Calculated properties

α-cristobalite SiO$_{2}$(101) with a single-silanol surface concentration of 4.9 × 10¹⁴ cm⁻², reaction O-AlMe(OiPr)* + NH3 → O-AlMe(NH2)* + iPrOH (co-reactant's ligand exchange; following O-H* + AlMe2(OiPr) → O-AlMe(OiPr)* + CH4; the grafted Al is bonded to one O and one OH of the surface), lateral cell size 1.63 nm² | r2SCAN+rVV10 (remark: charges from the smooth valence density) | atoms-in-molecules (Bader) charge on the reacting aluminum in the activated complex: 2.41 e | atoms-in-molecules (Bader) charge on the reacting nitrogen in the activated complex: -1.55 e
α-AlF$_{3}$(01$\bar{1}$2), five-coordinated site, ligand transfer F* + B(CH3)3 → CH3* + BF(CH3)2, which hands CH3 to a top Al atom (originally bonded to 5 F), A = 1.92 nm² per surface cell | r2SCAN+rVV10 | Bader charge of the reacting Al atom in the activated complex: 2.61 e | Bader charge of the reacting F atom in the activated complex: -0.88 e | Bader charge of the reacting B atom in the activated complex: 2.04 e | Bader charge of the reacting C atom in the activated complex: -0.71 e
bare AlN (10$\bar{1}$0) surface, reaction PH3(g) → PH2* + H* (dissociative adsorption; PH2 goes to the Al atom and H to the N atom) at two bonded surface atoms (bare Al and bare N), lateral cell size 1.23 nm² | r2SCAN+rVV10 (remark: charges from the smooth valence density) | atoms-in-molecules (Bader) charge on the reacting aluminum in the activated complex: 2.37 e | atoms-in-molecules (Bader) charge on the reacting nitrogen in the activated complex: -2.20 e | atoms-in-molecules (Bader) charge on the reacting phosphorus in the activated complex: 0.52 e | atoms-in-molecules (Bader) charge on the reacting hydrogen in the activated complex: 0.14 e